First-principles data

At the a mean-field microkinetic model on RPBE//rev-vdW-DF2 (worse than guessing on published processes) level, thermal ALD of Rh on Rh(111) from Rh(CH2CHCH2)(CO)2, then O3, then H2 (doses: 10 Pa for 2 s then 100 Pa for 10 s then 100 Pa for 10 s, with 5 s purges) (remark: this model missed its lab check; the model has no sink for the precursor's carbon, so any that stays limits growth; the window has gaps) shows a lowest temperature of the ALD window (scanned from 50 to 400 °C) of 75 °C.
At the a mean-field microkinetic model on rev-vdW-DF2 (worse than guessing on published processes) level, thermal ALD growth of Ir on Ir(111) with [Ir(η⁵-C5H4Me)(η⁴-1,5-C8H12)] in the first half-cycle and O$_{3}$ in the second (doses: 10 Pa for 2 s then 100 Pa for 10 s, with 5 s purges, cod: 1,5-cyclooctadiene) (remark: this model missed its lab check; the model has no sink for the precursor's carbon, so any that stays limits growth; saturation is unsure, as dense layers rebuild the surface; rests on which adsorbates are assumed to crowd each other; the precursor may go on decomposing, so the real window may end far lower; the film may be impure) shows a lowest temperature of the ALD window (scanned from 50 to 400 °C) of 300 °C.